Calculated properties

Al2Cu (space group I4/mcm), freestanding 0.99 nm (110) film, 9 atomic layers, both faces Al-terminated and cut 1.35 Å above the next Al layer, with 4.9 Cl atoms/nm² adsorbed in an ordered layer on the top face, 300 K, current along [001]
functional: PBEsol on rescaled r2SCAN geometries
remark: not checked against measurements
width-normalized ballistic conductance at ΔEF = -0.2 eV: 7.25 G₀/nm
width-normalized ballistic conductance at ΔEF = -0.1 eV: 7.55 G₀/nm
width-normalized ballistic conductance at ΔEF = +0.1 eV: 6.07 G₀/nm
width-normalized ballistic conductance at ΔEF = +0.2 eV: 5.73 G₀/nm

niobium cluster (n = 2) on a graphene support, lowest form found, unreacted with the surface
functional: rev-vdW-DF2
remark: the same calculation in r2SCAN+rVV10 missed its lab check; the program warned about an electronic state
cluster binding energy per atom with respect to atoms in vacuum (> 0 if bound): 3.26 eV